Calculated properties

## bixbyite In2O3, Ga_In–Ga_In, charge +1, spin 1/2, on the In site with 6 O at a mean 2.18 Å and the In site with 6 O at a mean 2.19 Å, about C1 symmetry, nucleus: In with 6 O at 2.13 to 2.21 Å, 2.19 Å from the atom with the most spin
PBEsol on HSE06 geometries results
¹¹⁵In nuclear quadrupole coupling constant: -86.5 MHz
∫(ρ↑ − ρ↓) dV over the atom's Voronoi cell: -0.007 electrons